Formula  Symmetry  Case  Functional  Remark  Result
monoclinic ZrO2  P21/c  Sc on Zr's site next to Ta on Zr's site, charge +1, spin 1/2, about C1 symmetry, nucleus: O with 3 Zr at 2.05 to 2.20 Å, 2.71 Å from the atom with the most spin  DFT-HSE06  -  a_iso(¹⁷O) -10.5 MHz; anisotropic ¹⁷O hyperfine coupling constant b (A∥ = a + 2b) -9.34 MHz; ¹⁷O quadrupole coupling constant -1.49 MHz; electric field gradient asymmetry parameter 0.74; local spin population from Voronoi analysis 0.053 electrons; spin-up minus spin-down s occupation in the atom's PAW sphere 0.002 electrons
monoclinic HfO₂  -  nearest-neighbor La_Hf–La_Hf pair, charge -1, spin 1/2, about C1 symmetry, nucleus: O with 2 Hf at 2.15 to 2.16 Å and 1 La at 2.54 Å, with the most spin  r2SCAN on HSE06 geometries  this charge is never the stable one; in a test radical the isotropic part was over 25% off the all-electron value  a_iso(¹⁷O) -89.7 MHz; anisotropic ¹⁷O hyperfine coupling constant b (A∥ = a + 2b) -111 MHz
ordered Hf₀.₅Zr₀.₅O₂  Pc  Ta_Hf defect, polar orthorhombic phase, Hf and Zr in alternate (001) planes, charge -2, spin 1/2, about C1 symmetry, nucleus: O with 1 Ta at 2.14 Å, 2 Zr at 2.19 to 2.23 Å and 1 Hf at 2.24 Å, 2.14 Å from the atom with the most spin  DFT-HSE06  this charge is never the stable one  a_iso(¹⁷O) 1.15 MHz; anisotropic ¹⁷O hyperfine coupling constant b (A∥ = a + 2b) -3.06 MHz; ¹⁷O quadrupole coupling constant 1.76 MHz; electric field gradient asymmetry parameter 0.09; local spin population from Voronoi analysis 0.029 electrons; p-orbital spin population in the atom's PAW sphere 0.005 electrons
α-Al₂O₃  -  nearest-neighbor C_O–Mg_Al pair, charge -1, spin 1, about C1 symmetry, nucleus: O with 3 Al at 1.81 to 1.99 Å and 1 Mg at 2.08 Å, 2.65 Å from the atom with the most spin  r2SCAN on HSE06 geometries  in a test radical the isotropic part was over 25% off the all-electron value  a_iso(¹⁷O) -17.5 MHz; anisotropic ¹⁷O hyperfine coupling constant b (A∥ = a + 2b) -5.13 MHz